We ran r2SCAN on In7Te10 [R32] (+1.5% biaxial strain in the (0001) plane) and found that its strain normal to the (0001) plane is -0.566 %.

We ran r²SCAN+D3(BJ) on ordered PtS0.6Se1.2Te0.2 [P3m1, trigonal] (under biaxial strain of +1.5% in the (0001) plane) and found that its strain normal to the (0001) plane is -3.130 %.

We ran r2SCAN on Mg3CdZn3O7 [R3m] (+1.2% biaxial strain in the (0001) plane) and found that its strain normal to the (0001) plane is -0.859 %.

When B7As3Sb4 [R3, rhombohedral] (under biaxial strain of -3.6% in the (0001) plane) is calculated with HSE06, the strain normal to the (0001) plane is 0.983 %.

We ran HSE06 on RhC6N6H3 [P-31m, trigonal] (under biaxial strain of -1.2% in the (0001) plane) and found that its strain normal to the (0001) plane is 1.416 %.

When chromium(III) selenide [P-31c, trigonal] (under biaxial strain of +1% in the (0001) plane) is calculated with r2SCAN, the strain normal to the (0001) plane is -0.755 %.

When SnBiSe3 [R-3, rhombohedral] (under biaxial strain of +0.8% in the (0001) plane) is calculated with HSE06+D3, the strain normal to the (0001) plane is -0.686 %.

When CGe13Si2 [P3m1, trigonal] (under biaxial strain of +1% in the (0001) plane) is calculated with r2SCAN, the strain normal to the (0001) plane is -0.287 %.

When Ni2CuIn2 [P-3m1] (+3% biaxial strain in the (0001) plane) is calculated with r2SCAN, the strain normal to the (0001) plane is -1.961 %.

When Fe3Sn2 [R-3m, rhombohedral] (under biaxial strain of -3% in the (0001) plane) is calculated with PBEsol, the strain normal to the (0001) plane is 1.692 %.

We ran PBEsol on ZnAuSb [P63mc] (+3% biaxial strain in the (0001) plane) and found that its strain normal to the (0001) plane is -2.269 %.

When Zn4Hg3Se3Te4 [R3m, rhombohedral] (under biaxial strain of -1% in the (0001) plane) is calculated with r2SCAN, the strain normal to the (0001) plane is 0.724 %.

When ordered Sn0.5Si3.5Ge3C [R3m, rhombohedral] (under biaxial strain of +1.6% in the (0001) plane) is calculated with r2SCAN, the strain normal to the (0001) plane is -0.526 %.

We ran PBEsol on TaWN2 [P-6m2, hexagonal] (under biaxial strain of -3.6% in the (0001) plane) and found that its strain normal to the (0001) plane is 2.047 %.

We ran r2SCAN on Fe6BSi2 [P-62m, hexagonal] (under biaxial strain of -1.5% in the (0001) plane) and found that its strain normal to the (0001) plane is 1.781 %.

We ran r2SCAN on TiNb2Ru4Al [R-3m] (-2% biaxial strain in the (0001) plane) and found that its strain normal to the (0001) plane is 1.869 %.

We ran r2SCAN on ordered In0.25Al0.75Sb0.625As0.375 [P3m1, trigonal] (under biaxial strain of -1% in the (0001) plane) and found that its strain normal to the (0001) plane is 0.455 %.

When ordered Mg0.25Hg0.75S0.5Se0.5 [R3m, rhombohedral] (under biaxial strain of +2% in the (0001) plane) is calculated with r2SCAN, the strain normal to the (0001) plane is -1.783 %.

When CoNi4Al5 [P3m1, trigonal] (under biaxial strain of -1.2% in the (0001) plane) is calculated with PBEsol, the strain normal to the (0001) plane is 0.719 %.

We ran HSE06 on 36H-silicon carbide (under biaxial strain of -2.25% in the (0001) plane) and found that its strain normal to the (0001) plane is 0.478 %.

We ran r2SCAN on InScZnO4 [R3m] (-1% biaxial strain in the (0001) plane) and found that its strain normal to the (0001) plane is 0.829 %.

We ran r2SCAN on Al5B2P2As5 [R3m, rhombohedral] (under biaxial strain of +1% in the (0001) plane) and found that its strain normal to the (0001) plane is -0.433 %.

We ran HSE06 on RbCrVCl6 [P-31c, trigonal] (under biaxial strain of +1.5% in the (0001) plane) and found that its strain normal to the (0001) plane is -1.617 %.

We ran r2SCAN on hcp copper [P63/mmc, hexagonal] (under biaxial strain of +4.5% in the (0001) plane) and found that its strain normal to the (0001) plane is -3.179 %.